Calculated properties

- O_i in a-In-Zn-O (In:Zn = 1:3), at a site where it rests at charge 0 as a peroxide ion, with O bonded to Zn at 1.94 Å, Zn at 2.08 Å, Zn at 2.15 Å, and O bonded to Zn at 1.99 Å, Zn at 2.14 Å, Zn at 2.29 Å: DD-PBE0 (remark: a learned potential made the glass; not checked against measurements, and a related check on crystals missed; one site in one model; includes a lasting rearrangement of the glass) charge-state transition level (0/−2) under the CBM 0.83 eV, charge-state transition level (0/−2) referenced to the VBM 1.95 eV
- dissociative electron attachment to gas-phase SnF3Br yielding Br⁻ and SnF3: CCSD(T)//ωB97X-D3(BJ) (remark: not checked against measurements) thermodynamic threshold (T = 0 K) -0.15 eV
- CH3C(CH2)(CH3)NH2* + O* → CH3C(CH)(CH3)NH2* + OH* step on the (0001) surface of Ru: optB88-vdW//rev-vdW-DF2 (remark: not checked against measurements) ΔE of reaction with adsorbates at infinite separation 0.44 eV
- copper (Cu) [Fm-3m], freestanding NW (wire axis ∥ [110], D = 1.99 nm), longitudinal transport at 300 K, 69 atoms per period: r²SCAN (remark: not checked against measurements; the k-mesh may miscount a channel) ballistic conductance 45.0 G₀, specific ballistic conductance G_b/A 1.12 ×10¹⁵ S/m², per-area ballistic conductance ratio (G/A)/(G/A)_bulk 0.951, σ/σ_bulk in the constant relaxation time approximation with τ = τ_bulk 0.792
- zinc-blende AlAs [F-43m], Ru on Al's site, charge +1, no free-carrier scattering, 1e20 defects/cm³: HSE06 (partly with r²SCAN force constants) + T-matrix and Boltzmann transport (remark: the same calculation in r2SCAN missed its lab check on dopants that give free carriers; the defect's scattering is probably a little low) κ_lat at room temperature with the defect modeled as a pure force-constant perturbation 74.9 W/mK
- bixbyite In2O3 [Ia-3], Br on O's site, charge +3: r²SCAN (remark: such values missed their lab check) O 1s XPS binding energy shift from the pristine host (initial-state approximation, one atom 1.8 Å away from the defect center) 3.51 eV, initial-state O 1s BE shift vs. pristine bulk (one atom at 3.0 Å from the defect center, lower-valued of 2 distinct environments there) 1.05 eV, initial-state ΔE_B(O 1s) w.r.t. perfect crystal (one atom at r = 3.0 Å from defect center, higher-valued of 2 site types at this r) 1.29 eV, O 1s XPS binding energy shift from the pristine host (initial-state approximation, one atom 3.1 Å away from the defect center) 1.03 eV, O 1s XPS binding energy shift from the pristine host (initial-state approximation, one atom 3.2 Å away from the defect center) 1.48 eV, initial-state O 1s core-level binding energy shift relative to the pristine crystal, averaged over 2 atoms at 3.3 Å from the defect center (lower value of 2 inequivalent site types at that distance) 1.11 eV
- N on O's site in a stack of amorphous HfO2 between TaN(001) electrodes with 4.8 more O per nm², 2.1 Å from the electrode's outer plane at interface 1, at a site bonded to 2 Hf + 1 Ta, 8.0×10¹³ per cm²: HSE06 (remark: one site in one model; includes a wider rearrangement of the stack; not checked against measurements) E_f(E_F,electrode) relative to molecular N2 and molecular O2 2.94 eV
- amorphous indium-gallium oxide (1:1 In:Ga), Ga atom (bonded to 4 O; to 5 O without the defect; 2.29 Å from the defect) at an O vacancy (charge +2; the missing O was bonded to 3 In and 1 Ga; nearest metals In at 2.2 Å, Ga at 2.3 Å, In at 2.5 Å, In at 2.6 Å and Ga at 3.8 Å): r²SCAN (remark: not checked against measurements; a learned potential made the glass; without the cell's charged background, about 0.2 eV higher per unit of positive charge; with the core hole its sign may differ) initial-state Ga 1s core-level binding energy shift relative to the Ga average in the defect-free film 0.17 eV, initial-state Ga 1s core-level binding energy shift relative to the same atom in the defect-free structure 0.28 eV